First-principles data

ordered In0.8Ga0.2P0.8As0.2 (Imm2) by TASK -> electron effective mass m* 0.11 m_e
K5CsS6 (Amm2) by r2SCAN -> electron effective mass m* 0.52 m_e
Al2In3N2P3 (Imm2) by PBEsol -> electron effective mass m* 0.09 m_e
Cs2As2P (Fmmm) by r2SCAN -> electron effective mass m* 0.58 m_e